[r2SCAN+rVV10] adsorbed aluminum cluster of 6 atoms on clean TiC(100), lowest flat-lying form: shortest Al-Al distance within the cluster = 2.64 Å, shortest distance to a surface C atom = 2.00 Å, net Bader charge on the cluster = 3.48 e, net Hirshfeld spin moment on the cluster = 0.0 μB, adhesion energy against the free cluster frozen in this shape (positive if bound) = 12.25 eV